At the hybrid DFT (HSE06) level, boron on the silicon site adjacent to carbon on the nitrogen site (B_Si–C_N) in beta-silicon nitride [No. 176] (charge -1, spin 1/2, on the N site with 3 Si at a mean 1.73 Å, about Cs symmetry, nucleus: N with 1 B at 1.62 Å and 2 Si at 1.71 to 1.72 Å, 2.65 Å from the atom with the most spin, mean of 2 alike) shows a principal component of A(¹⁴N) with the smallest absolute value of 6.34 MHz, an intermediate-magnitude principal value of the ¹⁴N hyperfine tensor of 6.38 MHz, a ¹⁴N HFC tensor principal value of greatest magnitude of 9.82 MHz and a core polarisation term of the ¹⁴N isotropic HFCC of -0.88 MHz.